Y<sub>3</sub>O<sub>4</sub>Br (P4/mmm, tetragonal) | r2SCAN meta-GGA | calculated bandgap energy 2.19 eV
WAlO4 (Cmmm), -4.5% uniaxial strain along [001], other dimensions held | rMS-RPBEl | calculated bandgap energy 0.00 eV